DFT results

Ca2N in R-3m, no. 166 by PBEsol => mean density of states in a window of roughly ±0.2 eV centred on EF 0.302 states/eV per atom, average Fermi velocity 4.560 10⁵ m/s